r²SCAN+rVV10 run on one Al atom adsorbed on the Pt(111) slab with an applied equibiaxial tensile strain of 3% (remark: this method missed its lab check on metal adatoms; the slab's magnetism may be an artefact) finished: E_ads (vs. isolated atom, negative = bound) = -5.472 eV
PBEsol run on single Mn adatom on Ta(110) with both in-plane lattice constants reduced by 3% (remark: the same calculation in r2SCAN+rVV10 missed its lab check on metal adatoms) finished: E_ads (vs. isolated atom, negative = bound) = -3.805 eV
r²SCAN+rVV10 run on one Co atom adsorbed on the Ti(0001) slab with an applied equibiaxial tensile strain of 1.5% (remark: this method missed its lab check on metal adatoms; the adatom is metastable, as it's lower once it enters or rearranges the surface; functionals disagree on its spin) finished: E_ads (vs. isolated atom, negative = bound) = -4.097 eV
HSE06+D3(BJ)//r²SCAN+rVV10 run on a single Fe adatom on monolayer WS2 (remark: the same calculation in r2SCAN+rVV10 missed its lab check on metal adatoms) finished: E_ads (vs. isolated atom, negative = bound) = -0.778 eV
RPBE run on a single W adatom on Mo(110) with Ga in a quarter of its top layer (remark: the same calculation in r2SCAN+rVV10 missed its lab check on metal adatoms; the added element's arrangement is assumed) finished: E_ads (vs. isolated atom, negative = bound) = -5.686 eV
PBEsol run on single W atom adsorbed on a pseudomorphic Ru single layer on W(110) (remark: the same calculation in r2SCAN+rVV10 missed its lab check on metal adatoms; the adatom is metastable, as it's lower once it enters or rearranges the surface; the clean slab's structure differs between functionals; the added element's arrangement is assumed) finished: E_ads (vs. isolated atom, negative = bound) = -7.727 eV
r²SCAN+rVV10 run on one adsorbed As atom on the bare (110) surface of GaAs (remark: not checked against measurements) finished: E_ads (vs. isolated atom, negative = bound) = -1.979 eV
RPBE run on a single Ir adatom on Ag(110) (remark: the same calculation in r2SCAN+rVV10 missed its lab check on metal adatoms; the adatom is metastable, as it's lower once it enters or rearranges the surface; functionals disagree on its spin) finished: E_ads (vs. isolated atom, negative = bound) = -3.620 eV
PBEsol run on one Au atom adsorbed on the Ir(111) slab with an applied equibiaxial tensile strain of 1.5% (remark: the same calculation in r2SCAN+rVV10 missed its lab check on metal adatoms) finished: E_ads (vs. isolated atom, negative = bound) = -3.423 eV
r²SCAN+rVV10 run on one Ag atom adsorbed on the Cu(110) slab with an applied equibiaxial tensile strain of 3% (remark: this method missed its lab check on metal adatoms) finished: E_ads (vs. isolated atom, negative = bound) = -3.157 eV
RPBE run on a single Ni adatom on Os(0001) (remark: the same calculation in r2SCAN+rVV10 missed its lab check on metal adatoms) finished: E_ads (vs. isolated atom, negative = bound) = -3.977 eV
RPBE run on one adsorbed O atom on the bare (100) surface of TiC (remark: not checked against measurements) finished: E_ads (vs. isolated atom, negative = bound) = -4.983 eV